Computed values

Al₄C₂SeS (I4̄, No. 82) was studied in r2SCAN meta-GGA, where its mean onsite force constant of the aluminum atoms equals 220 N/m, its mean onsite force constant of the carbon atoms equals 303 N/m, its mean onsite force constant of the selenium atoms equals 172 N/m and its mean onsite force constant of the sulfur atoms equals 150 N/m.
Within r²SCAN and r²SCAN+rVV10, YCuTe₂ (P3m1, No. 156) is found to have a n_o of 3.294 and a refractive index n_c (E ∥ c) of 3.266.
Electrons in BaCaZnP2 (Cmc21) was studied in r²SCAN + SOC (remark: The undoped crystal's own electrons and holes change the coefficient by 10 μV/K or more up to 10¹⁸ per cm³ at 900 K, and the second set's often at heavier doping and lower temperature too. Those values hang on the gap, and on giving electrons and holes the same relaxation time. r2SCAN usually makes a gap too narrow. HSE06 gives these bands a gap of 1.18 eV), where its thermopower S with 1e+18 carriers/cm³ at 600 K equals -491 μV/K, its thermopower S with 1e+19 carriers/cm³ at 600 K equals -296 μV/K, its thermopower S with 1e+20 carriers/cm³ at 600 K equals -126 μV/K and its thermopower S with 1e+21 carriers/cm³ at 600 K equals -54 μV/K.
Within r²SCAN+rVV10, C₇H₁₀O₅ (P1, No. 1) (remark: without LO-TO splitting) is found to have a maximum zone-center phonon frequency (no LO-TO splitting) of 3232 cm-1.